{"formula": "Fe-Ir-Ga compound FeIr₄Ga₃", "sg": "R3", "xc": "DFT (r2SCAN)", "G [GPa]": 80, "Young's modulus [GPa]": 215}
{"formula": "Bi₂Ge₂O₇ (010)", "sg": "C2/m", "xc": "DFT (r2SCAN)", "IP [eV]": 5.69}
{"formula": "Hf₁₂Ti₃₅P (hafnium titanium phosphide)", "sg": "Amm2", "xc": "DFT (r2SCAN)", "atomic volume [Å3/atom]": 18.4}
{"formula": "Ru₂TaGe (ruthenium tantalum germanide)", "sg": "I4/mmm", "xc": "DFT (r2SCAN)", "remark": "the magnetic order is undecided", "largest atomic magnetic moment [μ_B]": 0.45, "magnetic polarization J [T]": 0.18, "absolute DOS spin polarization at EF [%]": 84, "FM stabilisation energy against the most favourable competing order [meV per magnetic atom]": 0.0}
{"formula": "La-Pd-Ga compound LaPd₃Ga₈", "sg": "Pm3̄m", "xc": "DFT (r2SCAN)", "E_f [eV/atom]": -0.37}
{"formula": "Cu4SiP11", "sg": "P-4", "xc": "DFT (r2SCAN)", "G [GPa]": 50, "Young's modulus [GPa]": 130}
{"formula": "Al₃SbI₆", "sg": "P2₁", "xc": "hybrid DFT (HSE06)", "calculated minimum direct band gap [eV]": 3.36}
{"formula": "Pa3P4", "sg": "I-43d", "xc": "DFT (r2SCAN)", "G [GPa]": 65, "Young's modulus [GPa]": 168}
{"formula": "Ag₂Sr₂SeSF₂", "sg": "P4/nmm", "xc": "r2SCAN+rVV10", "G [GPa]": 32, "Young's modulus [GPa]": 83}
{"formula": "PbBa₂B₆O₁₂", "sg": "R3̄", "xc": "DFT (r2SCAN)", "E_f [eV/atom]": -2.68}
{"formula": "Ti4Nb2V2Re4Hg3", "sg": "Cmmm", "xc": "DFT (r2SCAN)", "atomic volume [Å3/atom]": 16.6}
{"formula": "Lu-Pt-Cu compound Lu₆Pt₇Cu", "sg": "R3̄", "case": "(112̄0) face", "xc": "DFT (r2SCAN)", "surface energy per unit area [J m⁻²]": 1.35}